a 3-atom Fe cluster on bare GaAs(110)
functional: r2SCAN+rVV10
remark: this method missed its lab check; reactions weren't searched for, so a lower one may exist
energy of a form that breaks surface bonds, relative to the lowest intact form: -0.88 eV

SiMe3(NMe2) adsorbed on InP(100)-(2×2), ending in P dimers with one H each, coverage 0.72 per nm², intact
functional: r2SCAN+rVV10
remark: not checked against measurements
adsorption energy (negative if bound): -0.68 eV

GaSb, Ir atom occupying a Ga lattice site (Ir_Ga)
functional: HSE
remark: an unsure finite-size correction
zero phonon line (hole capture at charge -1): 0.57 eV
relaxation energy (hole capture at charge -1): 0.13 eV
mean phonon energy (hole capture at charge -1): 18 meV
lower bound on the Huang Rhys factor (hole capture at charge -1): 7.1
classical barrier to nonradiative capture (hole capture at charge -1): 0.38 eV
emission peak if radiative (hole capture at charge -1): 0.44 eV

V (space group Im-3m, #229), tensile axis ∥ [111], all other σij = 0
functional: r²SCAN
distance between the V-V neighbours that the load stretches most (at 0% tensile strain): 2.583 Å
distance between the V-V neighbours that the load stretches most (at 1% tensile strain): 2.609 Å
distance between the V-V neighbours that the load stretches most (at 2.5% tensile strain): 2.647 Å
distance between the V-V neighbours that the load stretches most (at 5% tensile strain): 2.712 Å
distance between the V-V neighbours that the load stretches most (at 5.6% tensile strain): 2.728 Å
distance between the V-V neighbours that the load stretches most (at 6.2% tensile strain): 2.744 Å

clean Ir(111), ordered monolayer of the carboxylic acid C13H26O2 (R-COOH → RCOO* + ½ H2, R = dodecyl), coverage 3.93 molecules nm⁻², 1 per surface cell
functional: optB88-vdW on rev-vdW-DF2 geometries
remark: not checked against measurements; a thicker slab probably binds a little more strongly
reaction energy per molecule (from the uncoated surface and the gas, negative if favourable): -2.17 eV

the reaction SiH2Cl2* → SiH2Cl* + Cl* on Si-terminated PtSi(011) (axes b < a < c) precovered with 15.8 Si per nm², 1.58 nm² cell
functional: harmonic transition-state theory on RPBE//rev-vdW-DF2
remark: the surface itself rearranges; the layer rearranges into a lower form than its reference; the search may have missed a lower arrangement of the layer
log10 of the backward rate constant in s⁻¹ (300 °C, per site at unit coverages): -3.1

reaction ScCp2Cl* → ScCp2* + Cl* on Al/Sc-terminated Al3Sc(111) precovered with 3.4 CH3CH(CH2)CH3 per nm², surface cell area 2.03 nm²
functional: RPBE//rev-vdW-DF2
remark: the barrier may be too high, as the path starts above the reactants' lowest state; the reactant is unbound in this method, so this means little
activation barrier from the adsorbed reactant: 2.08 eV

TMS-functionalized amorphous SiO2 with 2.1 O-TMS groups/nm² and 2.1 OH groups/nm², etch step (*O)3Si(OH) + HF(g) + NH3(g) → (*O)2SiF(OH) + *OH + NH3(g) (HF breaking the Si-O back bond, with NH3 as the proton's relay), at the Si atom initially coordinated to four O atoms at 1.60, 1.61, 1.62 and 1.65 Å, breaking the 1.61 Å bond, 1.45 nm² supercell
functional: RPBE//r2SCAN+rVV10
remark: not checked against measurements; a better way to the gas may need less; one patch of a glass that a learned potential made; one site of one small amorphous model
desorption energy of the gaseous product: 0.23 eV

single oxygen vacancy near the interface between (100)-oriented orthorhombic HfO2 and the amorphous SiO2 beneath it, 2-coordinated site (all Si) in amorphous SiO2, 5.7 Å away from interface 1
functional: r²SCAN
remark: one site in one model; includes a wider rearrangement of the stack; not converged with the cell's size; the same calculation in HSE06 missed its lab check
effective correlation energy U (charge 0): 3.46 eV
effective correlation energy U (charge -1): -0.47 eV

C (space group Fd-3m, #227), Pt on a lattice site (Pt_C), charge -2, spin 1, about C3v symmetry, nucleus: C with 4 C at 1.52 to 1.55 Å, 3.94 Å from the atom with the most spin, mean of 6 alike
functional: PBEsol on HSE06 geometries
remark: the ground state is unsure
isotropic ¹³C hyperfine coupling a: 24.6 MHz
axial ¹³C hyperfine coupling b (A∥ = a + 2b): 1.45 MHz
net spin on the atom (in its Voronoi cell): 0.028 electrons

monoclinic HfO2 (space group P21/c, #14), complex formed by a La atom occupying a Hf lattice site and a Nb atom occupying a Hf lattice site (La_Hf–Nb_Hf), charge -1, spin 1/2, about C1 symmetry, nucleus: Hf with 7 O at 2.06 to 2.26 Å, 3.42 Å from the atom with the most spin
functional: r2SCAN on HSE06 geometries
net spin on the atom (in its Voronoi cell): 0.007 electrons

alpha-MoTe2, Ni atom occupying a Mo lattice site (Ni_Mo)
functional: HSE
remark: this charge state isn't settled
distance from the Ni atom to its nearest neighbour, Te (charge +1): 2.57 Å
displacement of the Ni atom from the lattice site (charge +1): 0.04 Å
distance from the Ni atom to its nearest neighbour, Te (charge 0): 2.58 Å
displacement of the Ni atom from the lattice site (charge 0): 0.02 Å
distance from the Ni atom to its nearest neighbour, Te (charge -1): 2.57 Å
displacement of the Ni atom from the lattice site (charge -1): 0.05 Å